First-principles data

compound  system  functional  remark  zero-point correction to the transition-state energy (relative to the free gas and the empty glass) [eV]
non-crystalline SiOₓ of composition x = 1.5 (Si$_{44}$O$_{66}$ cell)  reaction Si-Si + H2 → Si-H + H-Si of one molecule with one Si-Si bond, attack at Si bearing 2 O and 2 Si, leaving Si bearing 2 O and 2 Si at 97°, 115° and 117° to the reacting bond, one 2.36 Å bond chosen for low transition-state energy  r²SCAN+rVV10  the glass is a bond-switching model; other bonds change too; the highest of 2 saddles  0.08